monoclinic HfO₂, vanadium on the Hf site, charge 0, spin 1/2, about C1 symmetry, nucleus: V with 7 O at 1.84 to 2.34 Å, part of the defect and with the most spin by r2SCAN on HSE06 geometries => net spin on the atom (in its Voronoi cell) 1.022 electrons
4H-SiC [P6₃mc], O(C)-Al(Si) pair, 4H polytype, charge 0, spin 1/2, on the hexagonal site of C and the quasi-cubic site of Si, about C1 symmetry, nucleus: Si with 3 C at 1.85 to 1.86 Å, with the most spin by hybrid DFT (HSE06) => net spin on the atom (in its Voronoi cell) 0.451 electrons, net s spin on the atom (in its PAW sphere) 0.042 electrons, net p spin on the atom (in its PAW sphere) 0.194 electrons, net d spin on the atom (in its PAW sphere) -0.001 electrons
diamond cubic Si [Fd3̄m], C(Si)-Bi(Si) pair, charge 0, spin 1/2, about C3v symmetry, nucleus: Si with 4 Si at 2.35 to 2.36 Å, 8.14 Å from the atom with the most spin, mean of 3 alike by r2SCAN on HSE06 geometries => net spin on the atom (in its Voronoi cell) 0.015 electrons